Computed values

As1 B1 Ba1 Ir2 (I4mm), (100) surface, 11.9 Å film
functional: MS-PBEl
remark: doubtful: it includes the strain energy of another functional's geometry
surface energy: 1.2 J/m²